Simulation summary

r2SCAN predicts that Ni2 O4 Zn1 (space group I4_1/a) has a lead of the lowest order, collinear or not, over parallel spins of 0.0 meV per magnetic atom.